compound & space group & theory & result \\
\hline
HoBi2O4Cl & P4/mmm & r2SCAN meta-GGA & field gradient Vzz (Bi) -26.2 ×10²¹ V/m²; field gradient's asymmetry (Bi) 0.00; quadrupole coupling size (Bi) 267 MHz; highest NQR line (Bi) 44.6 MHz; field gradient Vzz (O) 6.39 ×10²¹ V/m²; field gradient's asymmetry (O) 0.96 \\
PdTeIBr & P-1 & r²SCAN+rVV10 & field gradient Vzz (Te) 51.9 ×10²¹ V/m²; field gradient's asymmetry (Te) 0.35; field gradient Vzz (I) -24.7 ×10²¹ V/m²; field gradient's asymmetry (I) 0.48; quadrupole coupling size (I) 411 MHz; highest NQR line (I) 118 MHz \\
Zr$_{2}$FeRh & P4/mmm, no. 123 & r2SCAN meta-GGA & field gradient Vzz (Rh) -3.15 ×10²¹ V/m²; field gradient's asymmetry (Rh) 0.00 \\
AcAgSeS & R-3m, no. 166 & r²SCAN+rVV10 & field gradient Vzz (S) 0.59 ×10²¹ V/m²; field gradient's asymmetry (S) 0.00; quadrupole coupling size (S) 0.983 MHz; highest NQR line (S) 0.492 MHz \\
CsPb$_{2}$HgBr$_{8}$ & P-1, no. 2 & r²SCAN+rVV10 & field gradient Vzz (Cs) 6.25 ×10²¹ V/m²; field gradient's asymmetry (Cs) 0.91; quadrupole coupling size (Cs) 0.519 MHz; highest NQR line (Cs) 0.101 MHz; field gradient Vzz (Pb) -20.2 ×10²¹ V/m²; field gradient's asymmetry (Pb) 0.64 \\
C$_{16}$H$_{18}$Cl$_{2}$N$_{4}$ & P-1, no. 2 & r²SCAN+rVV10 & field gradient Vzz (Cl) 34.1 ×10²¹ V/m²; field gradient's asymmetry (Cl) 0.16; quadrupole coupling size (Cl) 67.3 MHz; highest NQR line (Cl) 33.8 MHz \\
orthorhombic Mo$_{2}$NiB$_{2}$ & - & r2SCAN meta-GGA & field gradient Vzz (Mo) 1.33 ×10²¹ V/m²; field gradient's asymmetry (Mo) 0.57; quadrupole coupling size (Mo) 0.707 MHz; highest NQR line (Mo) 0.201 MHz; field gradient Vzz (Ni) 2.89 ×10²¹ V/m²; field gradient's asymmetry (Ni) 0.63 \\
CaLaPtAg & Amm2, no. 38 & r2SCAN meta-GGA & field gradient Vzz (Ca) 1.01 ×10²¹ V/m²; field gradient's asymmetry (Ca) 0.38; quadrupole coupling size (Ca) 0.992 MHz; highest NQR line (Ca) 0.209 MHz; field gradient Vzz (La) 4.41 ×10²¹ V/m²; field gradient's asymmetry (La) 0.42 \\
Ba$_{6}$Au$_{2}$NS & P2$_{1}$/c, no. 14 & r²SCAN+rVV10 & field gradient Vzz (N) -0.79 ×10²¹ V/m²; field gradient's asymmetry (N) 0.81; quadrupole coupling size (N) 0.391 MHz; highest NQR line (N) 0.373 MHz; field gradient Vzz (S) -0.68 ×10²¹ V/m²; field gradient's asymmetry (S) 0.62 \\
Y$_{2}$GeSe & I4$_{1}$/amd, no. 141 & r²SCAN+rVV10 & field gradient Vzz (Y) -5.44 ×10²¹ V/m²; field gradient's asymmetry (Y) 0.85; field gradient Vzz (Ge) -1.73 ×10²¹ V/m²; field gradient's asymmetry (Ge) 0.00; quadrupole coupling size (Ge) 8.21 MHz; highest NQR line (Ge) 1.37 MHz \\
LiMg$_{6}$ScO$_{8}$ & P4/mmm, no. 123 & r2SCAN meta-GGA & field gradient Vzz (Li) 0.013 ×10²¹ V/m²; field gradient's asymmetry (Li) 0.00; quadrupole coupling size (Li) 0.012 MHz; highest NQR line (Li) 0.006 MHz; field gradient Vzz (Sc) 1.53 ×10²¹ V/m²; field gradient's asymmetry (Sc) 0.00 \\
Ru-1212 (Sr$_{2}$EuCu$_{2}$RuO$_{8}$) & P4/mmm, no. 123 & r²SCAN+U & field gradient Vzz (Sr) 2.54 ×10²¹ V/m²; field gradient's asymmetry (Sr) 0.00; quadrupole coupling size (Sr) 18.8 MHz; highest NQR line (Sr) 3.13 MHz; field gradient Vzz (Cu) -10.9 ×10²¹ V/m²; field gradient's asymmetry (Cu) 0.00 \\
ScPd$_{2}$Al$_{4}$ & Pnma, no. 62 & r2SCAN meta-GGA & field gradient Vzz (Sc) 2.11 ×10²¹ V/m²; field gradient's asymmetry (Sc) 0.34; quadrupole coupling size (Sc) 11.2 MHz; highest NQR line (Sc) 2.37 MHz \\
Ti$_{3}$NbFe$_{4}$ & P4/mmm, no. 123 & r2SCAN meta-GGA & field gradient Vzz (Nb) 0.35 ×10²¹ V/m²; field gradient's asymmetry (Nb) 0.00; quadrupole coupling size (Nb) 2.74 MHz; highest NQR line (Nb) 0.456 MHz \\
Cs$_{3}$GeF$_{7}$ & P4/mbm, no. 127 & r2SCAN meta-GGA & field gradient Vzz (Ge) 0.58 ×10²¹ V/m²; field gradient's asymmetry (Ge) 0.94; quadrupole coupling size (Ge) 2.73 MHz; highest NQR line (Ge) 0.421 MHz \\
CaAu$_{6}$Sb$_{2}$ & C2/m, no. 12 & r2SCAN meta-GGA & field gradient Vzz (Ca) 1.69 ×10²¹ V/m²; field gradient's asymmetry (Ca) 0.82; quadrupole coupling size (Ca) 1.67 MHz; highest NQR line (Ca) 0.331 MHz; field gradient Vzz (Sb) 9.24 ×10²¹ V/m²; field gradient's asymmetry (Sb) 0.83 \\